DFT results

- Y8Ge5As in I-4: r²SCAN plasma energy ħω_p 1.51 eV, vF,rms 1.65 ×10⁵ m/s, figure of merit ρ0λ 38.9 ×10⁻¹⁶ Ω m², minimum plasma frequency 1.50 eV, maximum plasma frequency 1.53 eV, ρ0λ along the best axis 38.0 ×10⁻¹⁶ Ω m²
- Sc4Pd3Au2 in C2/m: r²SCAN plasma energy ħω_p 3.69 eV, vF,rms 4.14 ×10⁵ m/s, figure of merit ρ0λ 16.1 ×10⁻¹⁶ Ω m², minimum plasma frequency 3.48 eV, maximum plasma frequency 3.88 eV, ρ0λ along the best axis 14.6 ×10⁻¹⁶ Ω m²
- Ba2GaAl4Ge3 in P-4m2: r²SCAN plasma energy ħω_p 4.99 eV, vF,rms 8.39 ×10⁵ m/s, figure of merit ρ0λ 18.2 ×10⁻¹⁶ Ω m², minimum plasma frequency 1.35 eV, maximum plasma frequency 6.04 eV, ρ0λ along the best axis 12.8 ×10⁻¹⁶ Ω m²
- Zr4IrC2 in Cmcm: r²SCAN plasma energy ħω_p 2.77 eV, vF,rms 3.80 ×10⁵ m/s, figure of merit ρ0λ 26.8 ×10⁻¹⁶ Ω m², minimum plasma frequency 1.80 eV, maximum plasma frequency 4.07 eV, ρ0λ along the best axis 14.1 ×10⁻¹⁶ Ω m²
- Li4Au2CdAl in P-4m2: r²SCAN plasma energy ħω_p 6.38 eV, vF,rms 8.92 ×10⁵ m/s, figure of merit ρ0λ 11.2 ×10⁻¹⁶ Ω m², minimum plasma frequency 5.95 eV, maximum plasma frequency 6.58 eV, ρ0λ along the best axis 10.4 ×10⁻¹⁶ Ω m²
- Pd8Ge2Se in C2/m: r²SCAN plasma energy ħω_p 4.03 eV, vF,rms 5.43 ×10⁵ m/s, figure of merit ρ0λ 17.4 ×10⁻¹⁶ Ω m², minimum plasma frequency 3.13 eV, maximum plasma frequency 4.43 eV, ρ0λ along the best axis 14.1 ×10⁻¹⁶ Ω m²
- Y5Ag2Si2 in Cmce: r²SCAN plasma energy ħω_p 2.23 eV, vF,rms 2.57 ×10⁵ m/s, figure of merit ρ0λ 28.0 ×10⁻¹⁶ Ω m², minimum plasma frequency 1.47 eV, maximum plasma frequency 2.72 eV, ρ0λ along the best axis 19.8 ×10⁻¹⁶ Ω m²
- Te3Se in P4/mmm: r2SCAN+rVV10 plasma energy ħω_p 10.17 eV, vF,rms 14.7 ×10⁵ m/s, figure of merit ρ0λ 7.08 ×10⁻¹⁶ Ω m², minimum plasma frequency 9.97 eV, maximum plasma frequency 10.27 eV, ρ0λ along the best axis 6.98 ×10⁻¹⁶ Ω m²
- HfTiInC in P-3m1: r²SCAN plasma energy ħω_p 3.82 eV, vF,rms 5.87 ×10⁵ m/s, figure of merit ρ0λ 20.6 ×10⁻¹⁶ Ω m², minimum plasma frequency 1.73 eV, maximum plasma frequency 4.51 eV, ρ0λ along the best axis 15.0 ×10⁻¹⁶ Ω m²
- CuNb3Se6 in P63/mcm: r²SCAN plasma energy ħω_p 2.46 eV, vF,rms 2.71 ×10⁵ m/s, figure of merit ρ0λ 22.7 ×10⁻¹⁶ Ω m², minimum plasma frequency 1.26 eV, maximum plasma frequency 2.88 eV, ρ0λ along the best axis 16.6 ×10⁻¹⁶ Ω m²
- Sr3Ga2TaO9 in P-3m1: r²SCAN plasma energy ħω_p 1.46 eV, vF,rms 2.27 ×10⁵ m/s, figure of merit ρ0λ 53.4 ×10⁻¹⁶ Ω m², minimum plasma frequency 0.21 eV, maximum plasma frequency 1.79 eV, ρ0λ along the best axis 35.9 ×10⁻¹⁶ Ω m²
- MgHfPdCu in F-43m: r²SCAN plasma energy ħω_p 5.49 eV, vF,rms 5.75 ×10⁵ m/s, figure of merit ρ0λ 9.77 ×10⁻¹⁶ Ω m²
- Cs3Sc2ThTe6 in C2/m: r2SCAN+rVV10 plasma energy ħω_p 1.75 eV, vF,rms 3.00 ×10⁵ m/s, figure of merit ρ0λ 50.9 ×10⁻¹⁶ Ω m², minimum plasma frequency 1.17 eV, maximum plasma frequency 1.99 eV, ρ0λ along the best axis 40.4 ×10⁻¹⁶ Ω m²
- LaZn2Si2 in P4/mmm: r²SCAN plasma energy ħω_p 5.19 eV, vF,rms 8.36 ×10⁵ m/s, figure of merit ρ0λ 15.8 ×10⁻¹⁶ Ω m², minimum plasma frequency 5.02 eV, maximum plasma frequency 5.27 eV, ρ0λ along the best axis 15.2 ×10⁻¹⁶ Ω m²
- Mn2GaN in C2/m: r²SCAN plasma energy ħω_p 3.59 eV, vF,rms 3.75 ×10⁵ m/s, figure of merit ρ0λ 16.1 ×10⁻¹⁶ Ω m², minimum plasma frequency 3.00 eV, maximum plasma frequency 3.92 eV, ρ0λ along the best axis 12.5 ×10⁻¹⁶ Ω m²
- Ca2ScTcO6 in P21/c: r²SCAN plasma energy ħω_p 0.37 eV, vF,rms 0.69 ×10⁵ m/s, figure of merit ρ0λ 278 ×10⁻¹⁶ Ω m², minimum plasma frequency 0.30 eV, maximum plasma frequency 0.41 eV, ρ0λ along the best axis 230 ×10⁻¹⁶ Ω m²
- Mg3Pt2Sn2 in P63/mmc: r²SCAN plasma energy ħω_p 5.01 eV, vF,rms 8.22 ×10⁵ m/s, figure of merit ρ0λ 16.7 ×10⁻¹⁶ Ω m², minimum plasma frequency 3.84 eV, maximum plasma frequency 5.50 eV, ρ0λ along the best axis 14.0 ×10⁻¹⁶ Ω m²
- Ni2Pd3Cu4 in C2/m: r²SCAN plasma energy ħω_p 3.87 eV, vF,rms 3.43 ×10⁵ m/s, figure of merit ρ0λ 13.3 ×10⁻¹⁶ Ω m², minimum plasma frequency 3.42 eV, maximum plasma frequency 4.51 eV, ρ0λ along the best axis 10.8 ×10⁻¹⁶ Ω m²
- Sc3ZnAl3Ge2 in P-62m: r²SCAN plasma energy ħω_p 3.17 eV, vF,rms 3.72 ×10⁵ m/s, figure of merit ρ0λ 19.5 ×10⁻¹⁶ Ω m², minimum plasma frequency 2.87 eV, maximum plasma frequency 3.31 eV, ρ0λ along the best axis 18.4 ×10⁻¹⁶ Ω m²
- SrNi2Al9 in I41/amd: r²SCAN plasma energy ħω_p 3.28 eV, vF,rms 4.25 ×10⁵ m/s, figure of merit ρ0λ 21.6 ×10⁻¹⁶ Ω m², minimum plasma frequency 2.78 eV, maximum plasma frequency 4.10 eV, ρ0λ along the best axis 15.3 ×10⁻¹⁶ Ω m²
- Zr2Se2S in C2/m: r²SCAN plasma energy ħω_p 3.76 eV, vF,rms 4.87 ×10⁵ m/s, figure of merit ρ0λ 18.2 ×10⁻¹⁶ Ω m², minimum plasma frequency 2.94 eV, maximum plasma frequency 4.14 eV, ρ0λ along the best axis 16.0 ×10⁻¹⁶ Ω m²
- LaIr4Zn in P-6m2: r²SCAN plasma energy ħω_p 3.42 eV, vF,rms 3.24 ×10⁵ m/s, figure of merit ρ0λ 15.3 ×10⁻¹⁶ Ω m², minimum plasma frequency 2.72 eV, maximum plasma frequency 3.72 eV, ρ0λ along the best axis 13.3 ×10⁻¹⁶ Ω m²
- CaPtZn in P63/mmc: r²SCAN plasma energy ħω_p 5.67 eV, vF,rms 8.52 ×10⁵ m/s, figure of merit ρ0λ 13.6 ×10⁻¹⁶ Ω m², minimum plasma frequency 4.48 eV, maximum plasma frequency 6.18 eV, ρ0λ along the best axis 11.7 ×10⁻¹⁶ Ω m²
- NbCoP2 in Pnma: r²SCAN plasma energy ħω_p 3.09 eV, vF,rms 3.29 ×10⁵ m/s, figure of merit ρ0λ 18.1 ×10⁻¹⁶ Ω m², minimum plasma frequency 2.24 eV, maximum plasma frequency 3.70 eV, ρ0λ along the best axis 12.8 ×10⁻¹⁶ Ω m²